{"compound": "wurtzite CoO(0001) with 5.7 bridging OH per nm² (a model of cobalt's native oxide)", "system": "reaction [C6H6N]* + Ru(tmm)(CO)3 → [C6H6N]Ru(tmm)(CO)2* + CO (Ru(tmm)(CO)3 = tricarbonyl(trimethylenemethane)ruthenium) at a full inhibitor layer of aniline (bound by aniline + OH* → C6H6N* + H2O; 3.6 per nm²), 1.40 nm² cell, gas at 10 Pa", "method": "transition-state theory on optB88-vdW//r²SCAN+rVV10", "remark": "not checked against measurements; from a constrained structure, not a true saddle; the final products' energy is unknown; this method nearly closes the oxide's gap; with estimated vibrations", "log10(net TOF / s⁻¹) at 150 °C, without competing reactions": -40.6, "log10(net TOF / s⁻¹) at 250 °C, without competing reactions": -32.9, "log10(net TOF / s⁻¹) at 350 °C, without competing reactions": -27.7}
{"compound": "amorphous InGaZnO4 with 6.9×10¹⁴ OH/cm²", "system": "reaction MoF6 → MoF5* + F* (with one of the surface's O pulled off it and onto the Mo), 1.16 nm² slab cell, gas phase at 10 Pa", "method": "transition-state theory on rev-vdW-DF2//r²SCAN+rVV10", "remark": "this method missed its lab check on sticking probabilities; a lower, reacted state exists; an approximate top, which may be no true saddle; includes a rearrangement of the surface; one patch of a glass that a learned potential made; other bonds change too; the product can fall back, so it assumes a further step that takes 1 s; the saddle covers only part of the step; the saddle may be that of another motion; the slab has a lower form; with estimated vibrations", "log10(net TOF / s⁻¹) at 150 °C, without competing reactions": 2.5, "log10(net TOF / s⁻¹) at 250 °C, without competing reactions": 2.3, "log10(net TOF / s⁻¹) at 350 °C, without competing reactions": 1.9, "log10(net TOF / s⁻¹) at 450 °C, without competing reactions": 0.2}
{"compound": "a-MoO3 surface (4.1 OH nm⁻²) representing the native oxide of molybdenum", "system": "reaction O-H* + Ru(EtCp)(dmpd) → O-Ru(EtCp)* + Hdmpd (Ru(EtCp)(dmpd) = (2,4-dimethylpentadienyl)(ethylcyclopentadienyl)ruthenium), 1.46 nm² slab cell, gas phase at 10 Pa", "method": "transition-state theory on optB88-vdW//r²SCAN+rVV10", "remark": "r2SCAN+rVV10 missed its lab check on sticking probabilities; an electron probably moves on adsorption; an upper limit; from a constrained structure, not a true saddle; its electronic state is in doubt; one patch of a glass that a learned potential made; the adsorbed molecule is an ion; with estimated vibrations", "log10(net TOF / s⁻¹) at 150 °C, without competing reactions": -2.4, "log10(net TOF / s⁻¹) at 250 °C, without competing reactions": 0.7, "log10(net TOF / s⁻¹) at 350 °C, without competing reactions": 2.5, "log10(net TOF / s⁻¹) at 450 °C, without competing reactions": 2.4}
{"compound": "Ru(0001)-(2×2)-O (0.25 ML, hcp sites)", "system": "reaction MoO2Cl2 → MoO2Cl* + Cl* at a full inhibitor layer of (dimethylamino)trimethylsilane (bound by SiMe3(NMe2) → SiC3H9* + C2H6N*; 1.1 per nm²), less one molecule per cell,, 1.76 nm² slab cell, gas phase at 10 Pa", "method": "transition-state theory on optB88-vdW//r²SCAN+rVV10", "remark": "not checked against measurements; an upper limit; with estimated vibrations", "log10(net TOF / s⁻¹) at 250 °C, without competing reactions": 4.2, "log10(net TOF / s⁻¹) at 400 °C, without competing reactions": 4.2, "log10(net TOF / s⁻¹) at 550 °C, without competing reactions": 3.7}